DFT results

PBEsol predicts that Gd,Ti-codoped polar orthorhombic (Pca2_1) HfO2 with Gd on 6.25% and Ti on 3.12% of the cation sites and compensating vacancies on 1.56% of the O sites (stress-free, single Hf29Gd2TiO63 special quasirandom structure, collective polarization reversal through the Pbcm intermediate with oxygen crossing the cation planes) (remark: not checked against measurements) has an energy barrier to polarisation reversal, ΔE_b of 151.6 meV per formula unit, a reaction energy of polarization switching, E_final − E_initial, without dopant rearrangement of 7.1 meV per formula unit and a spontaneous polarization P_s (half the switched charge along c) of 67.8 μC/cm2.
HSE06+rVV10 on r2SCAN+rVV10 geometries predicts that one Ir atom on free-standing monolayer 1H-MoS2 with one S vacancy in the upper face, at 4% biaxial tension (remark: the same calculation in r2SCAN+rVV10 missed its lab check) has a binding energy at the most stable site, relative to the free atom (positive = bound) of 5.90 eV, a relative energy of the permeation transition state (reference: isolated atom) of -4.23 eV, an energy change from an adatom on the pristine sheet to the most stable site of -2.62 eV and a transition-state energy for passing through the sheet, relative to an adatom on the pristine sheet of -0.96 eV.